DFT results

At the HSE06 at r²SCAN's lattice level, B on Ga's site next to Mn on Ga's site in wurtzite GaN [P63mc] (charge +1, C1 symmetry) shows a mean B–N distance (defect B to 4 N neighbours) of 1.656 angstrom.